| crystal | case | theory | remark | Rh 3d5/2 core-level binding energy (CLBE, Fermi-level reference, aligned to one measured peak) [eV] | ΔE_B(Rh 3d5/2) relative to the substrate line [eV] |
|---|---|---|---|---|---|
| clean Rh(111) surface | surface Rh atom (bonded to 9 Rh, and to Ti and Br of the adsorbate; level with the adsorbate-free surface's top heavy atom; one of 4 alike) beside intact adsorbed TiBr4, coverage 1.01 per nm² | RPBE ΔSCF on r2SCAN+rVV10 geometries | its lab check passed, but had no case like this; partly dissociated, with a bond stretched by over 18% | 307.18 | -0.04 |